At the optB88-vdW//r2SCAN+rVV10 level, diethylzinc adsorbed on a full inhibitor layer of (dimethylamino)trimethylsilane (bound by SiMe3(NMe2) + H* → SiC3H9* + C2H7N; 2.8 per nm²), less one molecule per cell, on amorphous SiO2 with 4.1 OH per nm² (1.45 nm² cell) (remark: not checked against measurements; one patch of a glass that a learned potential made; the slab has a lower form) shows an E_ads of the molecule (negative = bound) of -0.90 eV.

According to rev-vdW-DF2//r2SCAN+rVV10, MoF6 adsorbed on a full inhibitor layer of bis(dimethylamino)dimethylsilane (bound by SiMe2(NMe2)2 → SiC4H12N* + C2H6N*; 1.1 per nm²), less one molecule per cell, on bare TiN(100) (1.78 nm² cell) (remark: not checked against measurements) has an E_ads of the molecule (negative = bound) of -4.50 eV.

At the rev-vdW-DF2//r2SCAN+rVV10 level, Mo(CO)6 adsorbed on a full inhibitor layer of CF3COOH (bound by CF3COOH → C2OF3* + O* + ½ H2; 3.4 per nm²) on W(110) (clean surface) (1.48 nm² periodic slab model) (remark: not checked against measurements) shows an E_ads of the molecule (negative = bound) of 0.05 eV.

According to HSE06-D3(BJ)//r2SCAN+rVV10, HfCl4 adsorbed on a full inhibitor layer of methanesulfonic acid (bound by MeSO3H + OH* → CH3SO3* + H2O; 4.2 per nm²), less one molecule per cell, on amorphous HfO2 with 6.7 OH per nm² (1.19 nm² cell) (remark: not checked against measurements; includes a rearrangement of the surface; one patch of a glass that a learned potential made; the reference layer relaxed to a lower form) has an E_ads of the molecule (negative = bound) of -1.33 eV.

At the ωB97M-V//r2SCAN+rVV10 level, tricarbonyl(trimethylenemethane)ruthenium adsorbed on a full inhibitor layer of trichloro(propyl)silane (bound by Si(nPr)Cl3 + H* → SiC3H7Cl2* + HCl; 2.6 per nm²), less one molecule per cell, on amorphous Si3N4 surface with 4.3 NH2 nm⁻² and 4.3 NH nm⁻² (1.16 nm² periodic slab model) (remark: not checked against measurements; one patch of a glass that a learned potential made; the slab has a lower form) shows an E_ads of the molecule (negative = bound) of -0.57 eV.

According to optB88-vdW//r2SCAN+rVV10, 1,3-diisopropylimidazol-2-ylidene adsorbed on Ru(0001) (clean surface) (1.01 nm² periodic slab model) (remark: not checked against measurements; crowded by its periodic images) has an E_ads of the molecule (negative = bound) of -2.68 eV.

According to rev-vdW-DF2//r2SCAN+rVV10, tricarbonyl(cycloheptatriene)molybdenum adsorbed on a full inhibitor layer of acetylacetone (enol) (bound by Hacac + OH* → C5H7O2* + H2O; 3.6 per nm²) on a-Al2O3 (7.2 OH/nm²) (1.11 nm² periodic slab model) (remark: not checked against measurements; one patch of a glass that a learned potential made; the slab has a lower form) has an E_ads of the molecule (negative = bound) of -0.60 eV.

According to r2SCAN+rVV10, tetrakis(dimethylamido)hafnium adsorbed on a full inhibitor layer of pyrrole (bound by pyrrole → C4H4N* + ½ H2; 4.0 per nm²), less one molecule per cell, on Cu(111) (clean surface) (1.48 nm² periodic slab model) (remark: not checked against measurements; the inhibitors move aside, over an unknown barrier) has an E_ads of the molecule (negative = bound) of -1.33 eV.

According to optB88-vdW//r2SCAN+rVV10, Mo(CO)6 adsorbed on a full inhibitor layer of trimethylamine (bound by NMe3 → C3H8N* + ½ H2; 3.3 per nm²), less one molecule per cell, on bare Mo(110) (1.54 nm² cell) (remark: not checked against measurements) has an E_ads of the molecule (negative = bound) of -0.79 eV.